Compound & Symmetry & System & Functional & Remark & Result \\
\hline
InAsS$_3$ & Cmc2$_1$, no. 36 & n-type carriers & HSE06 + SOC & - & Seebeck coefficient α for a doping density of 1e+18/cm³ at 900 K -606 μV K⁻¹; Seebeck coefficient α for a doping density of 1e+19/cm³ at 900 K -409 μV K⁻¹; Seebeck coefficient α for a doping density of 1e+20/cm³ at 900 K -223 μV K⁻¹; Seebeck coefficient α for a doping density of 1e+21/cm³ at 900 K -96 μV K⁻¹ \\
cesium gold fluoride (CsAuF$_4$) & Immm, no. 71 & free holes & HSE06 + SOC & - & Seebeck coefficient α for a doping density of 1e+18/cm³ at 900 K 763 μV K⁻¹; Seebeck coefficient α for a doping density of 1e+19/cm³ at 900 K 564 μV K⁻¹; Seebeck coefficient α for a doping density of 1e+20/cm³ at 900 K 366 μV K⁻¹; Seebeck coefficient α for a doping density of 1e+21/cm³ at 900 K 166 μV K⁻¹ \\
silver zinc fluoride (AgZn$_2$F$_5$) & Cmcm, no. 63 & n-type carriers & HSE06 + SOC & - & Seebeck coefficient α for a doping density of 1e+18/cm³ at 900 K -541 μV K⁻¹; Seebeck coefficient α for a doping density of 1e+19/cm³ at 900 K -344 μV K⁻¹; Seebeck coefficient α for a doping density of 1e+20/cm³ at 900 K -162 μV K⁻¹ \\
Li2GeF6 & P42/mnm & holes & r2SCAN + SOC & - & Seebeck coefficient α for a doping density of 1e+18/cm³ at 900 K 815 μV K⁻¹; Seebeck coefficient α for a doping density of 1e+19/cm³ at 900 K 617 μV K⁻¹; Seebeck coefficient α for a doping density of 1e+20/cm³ at 900 K 419 μV K⁻¹; Seebeck coefficient α for a doping density of 1e+21/cm³ at 900 K 228 μV K⁻¹ \\
barium copper scandium telluride (BaCuScTe$_3$) & Cmcm, no. 63 & n-type carriers & HSE06 + SOC & - & Seebeck coefficient α for a doping density of 1e+18/cm³ at 900 K -172 μV K⁻¹; Seebeck coefficient α for a doping density of 1e+19/cm³ at 900 K -358 μV K⁻¹; Seebeck coefficient α for a doping density of 1e+20/cm³ at 900 K -185 μV K⁻¹; Seebeck coefficient α for a doping density of 1e+21/cm³ at 900 K -64 μV K⁻¹ \\
SiPO$_5$H & C2/c, no. 15 & free holes & r2SCAN + SOC & - & Seebeck coefficient α for a doping density of 1e+18/cm³ at 900 K 797 μV K⁻¹; Seebeck coefficient α for a doping density of 1e+19/cm³ at 900 K 599 μV K⁻¹; Seebeck coefficient α for a doping density of 1e+20/cm³ at 900 K 401 μV K⁻¹; Seebeck coefficient α for a doping density of 1e+21/cm³ at 900 K 207 μV K⁻¹ \\
barium zinc sulfide (BaZnS$_2$) & Pnma, no. 62 & n-type carriers & r2SCAN + SOC & - & Seebeck coefficient α for a doping density of 1e+18/cm³ at 900 K -556 μV K⁻¹; Seebeck coefficient α for a doping density of 1e+19/cm³ at 900 K -359 μV K⁻¹; Seebeck coefficient α for a doping density of 1e+20/cm³ at 900 K -179 μV K⁻¹ \\
silver zinc aluminum fluoride (AgZnAlF$_6$) & P$\bar{3}$1c, no. 163 & free holes & r2SCAN + SOC & The holes are so heavy that they may hop rather than move in bands, which the calculation assumes & Seebeck coefficient α for a doping density of 1e+18/cm³ at 900 K 874 μV K⁻¹; Seebeck coefficient α for a doping density of 1e+19/cm³ at 900 K 675 μV K⁻¹; Seebeck coefficient α for a doping density of 1e+20/cm³ at 900 K 476 μV K⁻¹; Seebeck coefficient α for a doping density of 1e+21/cm³ at 900 K 276 μV K⁻¹ \\
D024 Pt$_3$Zr & - & n-type carriers & r2SCAN + SOC & The undoped crystal's own electrons and holes change the coefficient by 10 μV/K or more up to 10²¹ per cm³ at 300 K, up to 10²¹ at 600 K and up to 10²¹ at 900 K, and the second set's often at heavier doping and lower temperature too. Those values, of which some even have their sign reversed, hang on the overlap, and on giving electrons and holes the same relaxation time. HSE06 gives these bands no gap & Seebeck coefficient α for a doping density of 1e+18/cm³ at 900 K 1 μV K⁻¹; Seebeck coefficient α for a doping density of 1e+19/cm³ at 900 K 1 μV K⁻¹; Seebeck coefficient α for a doping density of 1e+20/cm³ at 900 K 0 μV K⁻¹; Seebeck coefficient α for a doping density of 1e+21/cm³ at 900 K -3 μV K⁻¹ \\
rubidium selenide (Rb$_2$Se$_2$) & P$\bar{6}$2m, no. 189 & free holes & HSE06 + SOC & - & Seebeck coefficient α for a doping density of 1e+18/cm³ at 900 K 786 μV K⁻¹; Seebeck coefficient α for a doping density of 1e+19/cm³ at 900 K 588 μV K⁻¹; Seebeck coefficient α for a doping density of 1e+20/cm³ at 900 K 391 μV K⁻¹; Seebeck coefficient α for a doping density of 1e+21/cm³ at 900 K 200 μV K⁻¹ \\
BaLaAgTe2S & Cmcm & electrons & r2SCAN + SOC & - & Seebeck coefficient α for a doping density of 1e+18/cm³ at 900 K -570 μV K⁻¹; Seebeck coefficient α for a doping density of 1e+19/cm³ at 900 K -376 μV K⁻¹; Seebeck coefficient α for a doping density of 1e+20/cm³ at 900 K -190 μV K⁻¹; Seebeck coefficient α for a doping density of 1e+21/cm³ at 900 K -63 μV K⁻¹ \\
silver hafnium fluoride (Ag$_3$HfF$_7$) & Cm, no. 8 & n-type carriers & r2SCAN + SOC & - & Seebeck coefficient α for a doping density of 1e+18/cm³ at 900 K -585 μV K⁻¹; Seebeck coefficient α for a doping density of 1e+19/cm³ at 900 K -387 μV K⁻¹; Seebeck coefficient α for a doping density of 1e+20/cm³ at 900 K -198 μV K⁻¹; Seebeck coefficient α for a doping density of 1e+21/cm³ at 900 K -62 μV K⁻¹ \\